DFT results

amorphous Si3N4 with 4.3 NH2 and 4.3 NH per nm², reaction [C2H3O2]* + Hf(NEtMe)4 → NEtMe* + [C2H3O2]Hf(NEtMe)3 (Hf(NEtMe)4 = tetrakis(ethylmethylamido)hafnium) at a full inhibitor layer of acetic acid (bound by AcOH + NH2* → C2H3O2* + NH3; 4.3 per nm²), 1.16 nm² cell by HSE06-D3(BJ)//r²SCAN+rVV10 (remark: not checked against measurements; from a constrained structure, not a true saddle; its edge-sharing tetrahedra may be unusually reactive; one patch of a glass that a learned potential made; the slab has a lower form) → transition-state energy (relative to the separated reactants) 1.89 eV
hydrogenated amorphous silicon carbonitride (a-SiCN:H, 39 at.% H, Si36N22C28H54 cell), reaction Si-N + HF → Si-F + H-N of one molecule with one Si-N bond, at one 1.73 Å bond picked as typical, with the attacked Si bonded to 1 H and 3 N, and the leaving N to 3 Si at angles of 100° and 131° to the bond, before the molecule comes by r²SCAN+rVV10 (remark: the glass is a bond-switching model) → Bader charge of the attacked Si 3.00 e, Bader charge of the leaving N -2.30 e
amorphous InGaZnO4 (cooled at 3 K/ps), In atom (bonded to 6 O; 2.89 Å from the defect) at interstitial H (charge -1; as a hydroxyl; nearest metals In at 2.5 Å, Zn at 2.6 Å, In at 2.6 Å, Ga at 2.8 Å and Zn at 2.8 Å) by LAK on r²SCAN geometries (remark: such values missed their lab check, which had only other elements; a learned potential made the glass; it may ionize in a larger cell; metals trap two of the electrons, and in HSE06 such forms are almost never as stable as charge +1) → quadrupole coupling C_Q of ¹¹⁵In -156 MHz
D019 Ir3W, r2SCAN structure by r²SCAN + Boltzmann transport with a constant mean free path (remark: this method missed its lab check; the bands' parts of the mean Hall coefficient nearly cancel, so unequal scattering could change even its sign) → apparent carrier density from the size of the mean Hall coefficient at 295 K 11.6 ×10²² cm⁻³, Hall mobility at 295 K per nm of mean free path 0.518 cm²/(V s)
4.5×10²⁰ cm⁻³ N-doped SiC (polytype 3C, F-43m, Si-site dopant fraction 0.926%), periodic array of neutral dopants, at the undoped r2SCAN lattice, site symmetry 3m, no spin-orbit coupling by TASK on r²SCAN geometries (remark: not checked against measurements) → calculated mean energy of the majority-spin N p level in the gap (above the valence band edge) 1.08 eV, calculated bottom of the majority-spin N p level in the gap (above the valence band edge) 1.02 eV, calculated top of the majority-spin N p level in the gap (above the valence band edge) 1.09 eV, filling of the majority-spin N p level in the gap 100 %, share on N of the majority-spin N p level in the gap 34 %
zinc oxide, Va_Zn, charge +1, spin 3/2, about C3v symmetry, nucleus: Zn with 4 O at 1.96 to 1.98 Å, 4.84 Å from the atom with the most spin, mean of 6 alike by r²SCAN on HSE06 geometries (remark: the sign means little, as η is near 1) → quadrupole coupling eQVzz/h of ⁶⁷Zn 2.10 MHz
gold, Ta_Au by DFT-PBEsol (remark: this method missed its lab check) → relaxation volume 0.6 Å³, slope of the formation energy with tensile biaxial strain in the (111) plane -4 meV/%, slope of the formation energy with tensile strain under uniaxial stress along [100] 0 meV/%
amorphous multicomponent oxide with In, Ga and Zn cations in a mole ratio of 1:1:4, O atom (bonded to 1 Ga and 2 Zn; to 1 In, 1 Ga and 2 Zn without the defect; 2.67 Å from the defect) at an O vacancy holding one H (charge +1; as H on metal; the missing O was bonded to 1 In, 1 Ga and 1 Zn; nearest metals In at 1.8 Å, Zn at 2.5 Å, Ga at 2.6 Å, In at 3.2 Å and Zn at 3.4 Å) by DFT-r2SCAN (remark: not checked against measurements; a learned potential made the glass; without the cell's charged background, about 0.2 eV higher per unit of positive charge; with the core hole its sign may differ) → initial-state O 1s binding-energy shift (relative to its element's mean in the defect-free film) -0.22 eV, initial-state O 1s binding-energy shift (relative to the same atom without the defect) -0.20 eV
4H-SiC (space group P63mc), Ca on Si's site, 4H polytype, quasi-cubic (k) Si site, charge -2, no free-carrier scattering, 1e20 defects/cm³ by r²SCAN + T-matrix and Boltzmann transport (remark: this method missed its lab check on dopants that give free carriers; the defect's scattering is probably a little low) → lattice thermal conductivity at 300 K (perpendicular to c) 195 W/(m K), lattice thermal conductivity at 300 K (along c) 166 W/(m K)
uncovered (0001) face of ruthenium, Cl atom (bonded to Mo, and to 2 Ru of the surface; one of 2 alike) of intact adsorbed MoO2Cl2, coverage 0.99 per nm² by r²SCAN ΔSCF on r²SCAN+rVV10 geometries (remark: its lab check passed, but had no case like this; partly dissociated, with a bond stretched by over 18%; at best metastable, as a reacted form is lower) → core-level Cl 2p3/2 binding energy (from the Fermi level, calibrated to one measured line) 198.74 eV
formation of cyclo[C(CH2CH3)CH2CH2CH2CH2CH]* and H* from cyclo[C(CH2CH3)CH2CH2CH2CH2CH2]* on the Mo(110) facet by harmonic transition-state theory on rev-vdW-DF2 (remark: this method missed its lab check on barriers) → log10 of the forward rate constant in s⁻¹ (200 °C) 12.2, log10 of the forward rate constant in s⁻¹ (300 °C) 12.4, log10 of the forward rate constant in s⁻¹ (400 °C) 12.6, log10 of the backward rate constant in s⁻¹ (300 °C, per site at unit coverages) 4.7
gaseous Ga(EtCp)⁺, doublet, cation of: (ethylcyclopentadienyl)gallium by ωB97X-D3(BJ) → Hirshfeld charge on the Ga atom 0.51 e, Hirshfeld charge on the ethylcyclopentadienyl ligand 0.49 e, Hirshfeld spin population on the Ga atom 0.08, Hirshfeld spin population on the ethylcyclopentadienyl ligand 0.92
2H-molybdenum disulfide, Cl_i by DFT-HSE06 (remark: a lower state may be missing; this method missed its lab check) → highest stable charge 1 e, lowest stable charge -1 e
clean Mo(110) compared with amorphous SiO2 with an OH density of 4.1 nm⁻², initial uptake of MoOCl4 after the inhibitor acetylacetone (enol) (100 Pa; a full layer wherever it stays), precursor at 10 Pa by transition-state theory on r²SCAN+rVV10 (no better than guessing on published processes) (remark: this method missed its lab check on sticking probabilities; first steps on ideal surfaces, not a film's selectivity; one patch of a glass that a learned potential made; the limits are for a further step that takes 1 s or no time; the slab has a lower form; this approach missed its lab check on selectivity; uptake on Mo(110) may be too high) → lower limit of log10 of the uptake rate on Mo(110) over that on SiO2 (400 °C) -3.8, lower limit of log10 of the uptake rate on Mo(110) over that on SiO2 (550 °C) -5.5, upper limit of log10 of the uptake rate on Mo(110) over that on SiO2 (400 °C) 1.8, upper limit of log10 of the uptake rate on Mo(110) over that on SiO2 (550 °C) 2.3
α-cristobalite SiO2(101) slab with single (Q3) silanols at a coverage of 4.9 nm⁻², Cl atom (in CHCl3MoO2; bonded to Mo; Cl-Mo 2.29 Å; one of 2 alike) of the adsorbed product of the step O-MoCl4* + HCOOH → O-MoCl3(O2CH)* + HCl (earlier: MoCl5 binds at O-H and loses Cl as HCl), coverage 0.61 per nm² by HSE06 ΔSCF on r²SCAN+rVV10 geometries (remark: its lab check passed, but had no case like this; the product may have lower forms) → core-level Cl 2p3/2 binding energy (from the vacuum level of the adsorbate-free surface, calibrated to one measured line) 204.90 eV
dihafnium silicide (space group I4/mcm), Hf_i by LAK + defect scattering theory (remark: not checked against measurements; another form has nearly the same energy) → residual resistivity in the dilute limit (averaged over directions) 46.2 μΩ cm per at.%